1. amorphous SiO2 on amorphous InGaZnO4, O atom (bonded to 1 Zn at 1.95 Å and 2 In at 2.01 to 2.08 Å; 5.7 Å into the amorphous InGaZnO4 from the interface) in a stack: PBEsol ΔSCF on HSE06 geometries (remark: atoms' shifts narrowly missed their lab check; one small model of the interface) O 1s binding energy shift relative to the average inside the amorphous InGaZnO4 -0.34 eV, O 1s binding-energy shift in the initial-state approximation, referenced to the mean line inside the amorphous InGaZnO4 layer -0.34 eV, O 1s final-state shift vs. the mean BE inside the a-InGaZnO4 layer 0.00 eV
2. Sn atom inserted into amorphous Si3N4, average of the lowest-energy sites of the cells: HSE06 on r²SCAN geometries (remark: not checked against measurements; a learned potential made the glass; the guest binds to a flaw of the glass in some cells; charge or spin leaves the guest in some cells; an electronic state is unsure; this method may prefer other sites; a charge between them is left out, as it didn't stay on the guest) ε(+4/+2) − E_v 0.12 eV
3. amorphous mixed oxide of indium, gallium and zinc in the atomic proportions 10:1:1, O atom (bonded to 3 In and 1 Zn; 3.44 Å from the defect) at interstitial H (charge +1; as a hydroxyl; nearest metals Zn at 2.2 Å, In at 2.6 Å, In at 2.7 Å, In at 2.8 Å and In at 2.9 Å): HSE06 on r²SCAN geometries (remark: such values missed their lab check; a learned potential made the glass) oxygen-17 quadrupolar coupling C_Q 2.52 MHz
4. InGaZnO4 [P2/m, No. 10], S substituting for O (SO), Ga and Zn ordered in rows, charge +1, spin 1/2, on the O site with 2 Ga and 2 Zn at a mean 2.03 Å, about Cs symmetry, nucleus: Ga with 3 O at 1.82 to 1.89 Å and 1 S at 2.25 Å, 2.25 Å from the atom with the most spin, mean of 2 alike: r²SCAN on HSE06 geometries (remark: this charge is never the stable one) Voronoi spin population of the atom -0.006 electrons
5. gas-phase DI channel e⁻ + RhH(CO)2 → 2e⁻ + Rh(CO)2⁺ + H: r²SCAN-D4//ωB97X-D3(BJ) (remark: not checked against measurements; a ground state's spin is unsure) thermochemical threshold at 0 K 10.87 eV
6. polar orthorhombic (Pca21) Hf0.5Zr0.5O2 with Y on 6.25% of the cation sites and compensating vacancies on 1.56% of the O sites, polar-phase (111) in-plane lattice, ε_∥ = 0%, this phase in its lowest-energy epitaxial orientation, single quasirandom Hf15Zr15Y2O63 supercell: DFT (PBEsol) (remark: not checked against measurements) ΔE relative to the polar Pca2_1 film 0.0 meV per formula unit
7. the reaction Ir(CH2CHCHCH2)* + O* → Ir(CH2CHCCH2)* + OH* on Ir(211): optB88-vdW//rev-vdW-DF2 (remark: the same calculation in rev-vdW-DF2 missed its lab check) barrier height from the separately adsorbed reactants 1.89 eV
8. thermal (plasma-free) ALD of Co on Co(0001), CoCl2 + H2O chemistry, doses: 10 Pa for 2 s then 100 Pa for 10 s, with 5 s purges: a mean-field microkinetic model on RPBE//rev-vdW-DF2 (worse than guessing on published processes) (remark: this model missed its lab check; growth may be false or begin too cold, as the functionals may put it too far downhill; no growth of Co; that may be false, as this functional puts deposition too far uphill) net Co growth per cycle at 100 °C 0.00 atoms/nm², net Co growth per cycle at 200 °C 0.00 atoms/nm², net Co growth per cycle at 300 °C 0.00 atoms/nm²
9. Ti_5/CH3–Si(111) (one CH3 on each top-layer Si atom), putative global minimum, unreacted with the surface: r²SCAN+rVV10 (remark: this method missed its lab check; may include a change of the surface itself; rests on an intact structure that is metastable against reacting with the surface) formation energy per metal atom (reference: bulk metal) 2.58 eV, cohesive energy per atom of the adsorbed cluster, including its bonding to the surface, vs. free atoms (positive = bound) 2.30 eV, dissociation energy into adsorbed 3-atom and 2-atom clusters 3.29 eV
10. aminated m-HfO2(001) with 3.8 bridging NH2/nm² and 3.8 bridging OH/nm², O atom (bonded to H and C; donating an H bond to O) of intact adsorbed acetic acid, surface coverage 0.95 nm⁻²: HSE06 ΔSCF on r²SCAN+rVV10 geometries (remark: its lab check passed, but had no case like this; the surface is metastable, as it has a lower form; at best metastable, as a reacted form is lower; a bond of the surface opens) O 1s BE (vs. E_vac of the adsorbate-free surface, one-point calibration to experiment) 537.33 eV, ΔBE(O 1s) vs. the substrate peak 2.63 eV
11. In-doped zinc-blende Ga0.75Sc0.25N (12.5% of cations replaced), zero stress, one Ga30Sc12In6N48 special quasirandom structure (SQS): r²SCAN+rVV10 Q_Bader(Ga), mean 1.63 e, Q_Bader(Sc), mean 1.88 e, Q_Bader(In), mean 1.51 e, Q_Bader(N), mean -1.68 e
12. the aqueous equilibrium [TeOF3(OH)2]⁻ + HF ⇌ [TeOF4(OH)]⁻ + H2O: PBE0-D3(BJ)/SMD//B3LYP-D4 with 12 explicit outer waters (remark: not checked against measurements, and ωB97M-V/SMD's mean absolute error on binding constants is 1.8 log units) base-10 logarithm of the equilibrium constant at 25 °C -1.6
13. SiH3I adsorbed on Si/Ti-terminated Ti5Si3(0001): r²SCAN+rVV10//rev-vdW-DF2 (remark: the same calculation in rev-vdW-DF2 missed its lab check; run without spin, with rev-vdW-DF2's change with spin added; the program warned about an electronic state; an adsorbate has partly split) adsorption energy E_ads (negative = bound) -3.00 eV, formation energy taking SiH4(g), HI(g) and H2(g) as reference states -3.69 eV
14. non-crystalline SiO2 with 4.1 surface OH groups per square nanometer, tetrakis(dimethylamido)titanium adsorbed, 1.45 nm² surface unit cell: transition-state theory on HSE06-D3(BJ)//r²SCAN+rVV10 (remark: not checked against measurements; one patch of a glass that a learned potential made; the slab has a lower form) Arrhenius desorption activation energy of the intact molecule at 250 °C 1.20 eV, common logarithm of k_des in s⁻¹ for the molecularly adsorbed species leaving intact at 150 °C 6.0, common logarithm of k_des in s⁻¹ for the molecularly adsorbed species leaving intact at 250 °C 8.8, common logarithm of k_des in s⁻¹ for the molecularly adsorbed species leaving intact at 350 °C 10.6, common logarithm of k_des in s⁻¹ for the molecularly adsorbed species leaving intact at 450 °C 11.9
15. wurtzite CoO(0001) with 5.7 bridging OH per nm² (a model of native cobalt oxide), reaction MoO2Cl2 → MoO2Cl* + Cl*, surface cell area 1.40 nm², p = 10 Pa: transition-state theory on r²SCAN+rVV10 (remark: this method missed its lab check on sticking probabilities; other bonds change too) log10 of the rate constant of the reverse reaction in s⁻¹ at 250 °C 6.4
16. a-WO3 with 4.1 OH/nm² (W native oxide model), reaction BuSH → SBu* + H* (by S-H scission; BuSH = butanethiol), 1.46 nm² surface unit cell: r²SCAN+rVV10 (remark: one patch of a glass that a learned potential made) atoms-in-molecules (AIM) charge of the reacting O atom at the transition state -1.18 e, atoms-in-molecules (AIM) charge of the reacting W atom at the transition state 2.86 e, atoms-in-molecules (AIM) charge of the reacting S atom at the transition state -0.34 e, atoms-in-molecules (AIM) charge of the reacting H atom at the transition state 0.43 e
17. CH3NC adsorbed on Mo(110): rev-vdW-DF2 net charge of the adsorbed species by Bader analysis -1.18 e, work function change upon adsorption at one adsorbate per 1.12 nm² -0.44 eV, upper end of the adsorbate's harmonic vibrational spectrum 3028 1/cm
18. bare Ru(0001), reaction EtSH → SEt* + H* (dissociative adsorption), 1.01 nm² cell: rev-vdW-DF2//r²SCAN+rVV10 (remark: not checked against measurements) precursor-state adsorption energy before reaction (negative = bound) -1.69 eV, reaction energy relative to the separated reactants -3.01 eV
19. HfO2/SiO2/Si(001), Si dangling bond (backed by two Si and one O) with added OH (charge 0; 0.2 Å into the amorphous SiO2 from the Si/SiO2 interface at the channel's upper face; nearest its centre are O at 0.5 Å, H at 1.0 Å and Si at 1.3 Å) in a stack: PBEsol on HSE06 geometries (remark: atoms' shifts narrowly missed their lab check; one small model of the interface) Si 2p ΔBE due to the defect (initial state, single atom, r = 4.8 Å from the defect centre) -0.03 eV
20. gaseous SnF2I, name: difluoroiodotin: r²SCAN-D4//ωB97X-D3(BJ) (remark: not checked against measurements) first vertical ionization energy 9.68 eV, IE_ad 9.03 eV, AEA 3.88 eV
21. the aqueous cleavage of the Si-N bond of Si(NH2)2(OH)-NHSiH3 (a cluster model of silicon nitride) by F⁻ with NH4⁺, 3 further explicit waters, etchant at 1 mol/L, its parts already together, associative path: ωB97M-V/SMD//B3LYP-D4 (remark: this method missed its lab check; probably overstates the barrier, as another protonated group would leave first; ωB97M-V's Si-N barriers are far below those from measured etch rates) effective activation Gibbs energy at 25 °C (maximum rise above the lowest preceding minimum, reactants included) 55.9 kJ/mol, log10 of the per-bond transition state theory rate in s⁻¹ at 25 °C with 1 M preformed etchant complex 3.0
22. oxygen vacancy in amorphous Ga–Zn–O (Ga:Zn = 1:5): HISS (remark: a learned potential made the glass; leaves out levels buried in the valence band) standard deviation among sites of the filled Kohn-Sham defect level, charge state 0 0.44 eV
23. mercury at the Σ9 (221)[1-10] symmetric tilt grain boundary in fcc aluminum, one Al atom replaced by solute per 0.96 nm² of GB, 3.9 Å from the boundary plane: r2SCAN meta-GGA (remark: this method missed its lab check) energy change on moving the solute from a substitutional site in bulk Al to the segregation site -0.07 eV
24. gas-phase ion-pair formation e⁻ + MoO2Cl2(NHMe2) → MoO2Cl2⁻ + HNMe2⁺ + e⁻: B2GP-PLYP-D3(BJ)//ωB97X-D3(BJ) (remark: not checked against measurements) thermochemical threshold at 0 K 6.81 eV
25. surface reaction CH2C(O)O_ads → CH2_ads + CO2_ads over Cu(111): r²SCAN+rVV10//rev-vdW-DF2 (remark: not checked against measurements) surface reaction energy ΔE, each adsorbate in its own cell 0.83 eV
26. β-Ga2O3, vacancy-N pair (VO–NO), charge +2, spin 1/2, on the O site with 4 Ga at a mean 2.01 Å and the O site with 3 Ga at a mean 1.87 Å, about C1 symmetry, nucleus: Ga with 3 O at 1.83 to 1.87 Å and 1 N at 1.90 Å, 1.9 Å from the atom with the most spin: HSE06 hybrid DFT (remark: the isotropic part lacks core polarization) gallium-69 contact hyperfine constant -118 MHz, ⁶⁹Ga anisotropic hyperfine parameter b (A∥ = a + 2b) 2.78 MHz
27. CsCl-type RuAl, crystal structure from r2SCAN: r²SCAN + Boltzmann transport with a constant mean free path (remark: this method missed its lab check) effective carrier density derived from the magnitude of the averaged Hall coefficient at 295 K 4.45 ×10²² cm⁻³, Hall mobility per nm of mean free path at 295 K 2.52 cm2/V·s
28. non-crystalline Al2O3 carrying 7.2 OH per nm² of surface, C atom (bonded to 3 H and Si; C-Si 1.88 Å; one of 2 alike) of intact adsorbed trimethyl(pyrrolidino)silane, surface coverage 0.90 nm⁻²: HSE06 ΔSCF on r²SCAN+rVV10 geometries (remark: its lab check passed, but had no case like this; one small patch, and a learned potential made the glass; the surface is metastable, as it has a lower form; a bond of the surface opens) C 1s BE (vs. E_vac of the adsorbate-free surface, one-point calibration to experiment) 290.15 eV
29. titanium–bromine neutral-atom pair in isolation, lowest electronic state found, unrestricted calculation: scalar-relativistic MP2 (remark: unlike r2SCAN's) net number of unpaired electrons at 1 Å 1, net number of unpaired electrons at 2 Å 1
30. SiHF2* → SiF2* + H* on the Si-terminated CoSi2(111) surface: rev-vdW-DF2 stretched Si-H bond length in the TS geometry (bond breaking) 2.37 Å, imaginary frequency of the transition state (magnitude, rigid slab) 67 1/cm, q_Bader(ads) at the TS -0.43 e, ZPE difference between transition state and initial state -0.05 eV
31. cyclo[C(CH3)(SiCl2)CHCHCHCH] adsorbed on Sc/Si-terminated ScSi(010) (axes c < a < b): rev-vdW-DF2 (remark: this method missed its lab check; some starts fell apart, so it may be short-lived) formation energy referenced to gas-phase CH4, SiH4, HCl and H2 2.47 eV
32. Hf2NiP [P21/m], r2SCAN structure, axes b < a < c: LAK + Boltzmann transport with a constant mean free path (remark: the same calculation in r2SCAN missed its lab check; a component's sign depends on the scattering that is assumed; so anisotropic that a polycrystal's value can lie far from the mean) ordinary R_H at 295 K (low-field limit, directional average, negative if electron-like) 4.26 ×10⁻¹⁰ m³/C